Calculated properties

With HSE06 on r2SCAN geometries, we obtain for a Ga atom (neighbours O at 1.79, 1.87 and 1.96 Å; nearest metal Zn at 2.92 Å; 3.05 Å from the defect) with the most spin in its sphere at an O vacancy holding one H (charge 0; as H on metal; the missing O was bonded to 3 In and 1 Zn; nearest metals Zn at 1.8 Å, In at 2.2 Å, In at 2.4 Å, In at 2.6 Å and Zn at 3.0 Å) in amorphous InGaZnO₄ (remark: a learned potential made the glass; it may ionize in a larger cell; this form is never the stable one in HSE06) a Ns↑ − Ns↓ in the atom's PAW sphere of 0.137 electrons, an α minus β p-electron population in the atom's PAW sphere of 0.110 electrons and a local d spin magnetization in the PAW sphere of 0.009 electrons. With DFT-r2SCAN, we obtain for an O atom (neighbours Ga at 1.83 Å (which has 4 O), Ga at 1.83 Å (3 O), Zn at 1.99 Å (4 O); 3.3 Å from the defect) at an O vacancy (charge +1; the missing O was bonded to 2 Ga and 1 Zn; nearest metals Ga at 1.8 Å, Zn at 1.9 Å, Ga at 2.2 Å, Ga at 2.7 Å and Zn at 3.3 Å) in amorphous Ga-Zn oxide (Ga:Zn = 2:1) (remark: a learned potential made the glass; this form is never the stable one in HSE06) a Ns↑ − Ns↓ in the atom's PAW sphere of 0.006 electrons and an α minus β p-electron population in the atom's PAW sphere of 0.057 electrons. Calculations on an H atom (neighbours Ga at 1.63 Å (which has 4 O), Zn at 1.91 Å (4 O); nearest O at 2.35 and 2.44 Å) at an O vacancy with one H 3.2 Å away (charge 0; as H on metal; the missing O was bonded to 2 Ga and 1 Zn; the metals nearest to the vacant site are Ga at 1.8 Å, In at 1.9 Å, Zn at 1.9 Å, Ga at 3.2 Å and Ga at 3.3 Å) in amorphous indium gallium zinc oxide with an atomic ratio of In:Ga:Zn = 2:1:1 with DFT-r2SCAN (remark: a learned potential made the glass; this form is never the stable one in HSE06) yield a Ns↑ − Ns↓ in the atom's PAW sphere of 0.002 electrons. With DFT-r2SCAN, we obtain for an In atom (neighbours O at 2.18, 2.19, 2.19, 2.22, 2.23 and 2.23 Å; nearest metal Ga at 3.12 Å; 3.92 Å from the defect) at an O vacancy with one H 3.8 Å away (charge 0; as H on metal; the missing O was bonded to 1 In and 2 Ga; the metals nearest to the vacant site are In at 1.5 Å, Ga at 1.8 Å, Zn at 2.3 Å, Ga at 2.8 Å and Zn at 3.7 Å) in amorphous indium gallium zinc oxide with an atomic ratio of In:Ga:Zn = 1:2:1 (remark: a learned potential made the glass; this form is never the stable one in HSE06) a Ns↑ − Ns↓ in the atom's PAW sphere of -0.001 electrons, an α minus β p-electron population in the atom's PAW sphere of -0.001 electrons and a local d spin magnetization in the PAW sphere of 0.000 electrons. Calculations on a Ga atom (neighbours O at 1.86, 1.89 and 1.91 Å; H at 2.09 Å; nearest metal Zn at 3.07 Å; 2.09 Å from the defect) with the most spin in its sphere at an O vacancy holding one H (charge 0; as H on metal; the missing O was bonded to 2 Ga and 2 Zn; nearest metals Ga at 1.8 Å, Ga at 2.1 Å, Zn at 2.5 Å, Zn at 2.9 Å and Zn at 2.9 Å) in amorphous In-Ga-Zn oxide (In:Ga:Zn = 1:3:6) with HSE06 on r2SCAN geometries (remark: a learned potential made the glass; this form is never the stable one in HSE06) yield a Ns↑ − Ns↓ in the atom's PAW sphere of 0.076 electrons, an α minus β p-electron population in the atom's PAW sphere of 0.080 electrons and a local d spin magnetization in the PAW sphere of 0.009 electrons.